1. thortveitite-type Ge₂O₇Sc₂, niobium on the germanium site, 1 in 6: AM05 (remark: doubtful: it includes the strain energy of another functional's geometry) substitution energy E_sub -1.28 eV
2. In3Te4 [P-43m], Bi substituting for In, 1 in 12: r2SCAN substitution energy E_sub 0.86 eV